When AgAl (11-20) in R-3m, no. 166 (7.3 Å thick) is calculated with DFT (PBEsol), the DOS near EF (about ±0.2 eV) is 0.316 states/eV per atom.
When CoCuO₈Rh₄ in F-43m, no. 216 is calculated with DFT-LDA (remark: doubtful), the DOS near EF (about ±0.4 eV) is 0.523 states/eV per atom and the spin polarisation in the vicinity of the Fermi level is -33.93 %.
We ran DFT (PBE) on MgPb (110) in P4/mmm, no. 123 (15.7 Å thick) and found that its surface energy γ is 0.44 J/m2.
We ran DFT (PBEsol) on the (10-10) surface of Pb6S5Se in P-3m1 (3.6 Å film) and found that its avg. NN distance rNN is 2.629 Å, its z_max − z_min of the slab's atomic positions is 3.063 Å and its shortest interatomic distance is 2.523 Å.
When a two-dimensional structure of BN in P-6m2, no. 187 (thickness 1 layer) is calculated with rev-vdW-DF2, the formation energy from the elements is -1.31 eV/atom.
When Si₈TaW₂Zr in C222, no. 21 is calculated with SCAN (remark: doubtful: it includes the strain energy of another functional's geometry), the ZrWSi₄–TaWSi₄ mixing energy (F222 endmembers as reference) is 1.816 meV per atom.
When Cu₂HfIn₂O₈Sn in Imm2, no. 44 is calculated with DFT-LDA, the DOS near EF (about ±0.4 eV) is 0.404 states/eV per atom, the spin polarisation in the vicinity of the Fermi level is -10.58 % and the maximum local spin moment is 0.078 Bohr magnetons.
When CsCl-type AlSc is calculated with LDA (VWN), the DOS near EF (about ±0.4 eV) is 0.503 states/eV per atom.
We ran SCAN on AgAl₅ in C2/m, no. 12 and found that its DOS near EF (about ±0.4 eV) is 0.342 states/eV per atom.
We ran DFT (PBE) on V_Mo⁰ in ordered W₀.₅Mo₀.₅Se₀.₅Te₁.₅ in P3m1, no. 156 (24-atom cell, chemical potentials of the pure elements) (remark: doubtful: it includes the strain energy of another functional's geometry) and found that its defect formation enthalpy ΔHf is 3.50 eV.
When V_Cu⁰ in half-Heusler CuMgSn (24-atom simulation cell) is calculated with DFT (PBE), the average displacement of first-nearest-neighbor atoms away from the defect site is -0.028 Å and the maximum atomic displacement in the host lattice is 0.140 Å.
When a neutral Si vacancy (next to 1 Co and 5 Pt) in CoPt3Si4 in Pm (32-atom cell) is calculated with DFT (PBE), the DOS near EF (about ±0.4 eV) is 0.295 states/eV per atom.
When MgNb₂O₉Pb₃ in P-3m1, no. 164 is calculated with DFT (PBE), the formation energy from the elements is -2.07 eV/atom.
We ran DFT (PBE) on C₂SiTa (11-20) in R3m, no. 160 (8.0 Å thick) and found that its surface energy γ is 1.82 J/m2.
When O₈SiSn₂Ti in P3m1, no. 156 is calculated with r2SCAN meta-GGA, the cell volume per atom is 24.2 Å³ per atom.
When V_O⁰ (next to 1 Ge, 1 Si and 1 Sn) in ordered Sn₀.₅Si₀.₂₅Ge₀.₂₅O₂ in Immm, no. 71 (24-atom simulation cell) is calculated with HSE06@PBE, the calculated maximum gap around the Fermi energy is 2.820 eV and the calculated E_gap (HOMO-LUMO) is 2.820 eV.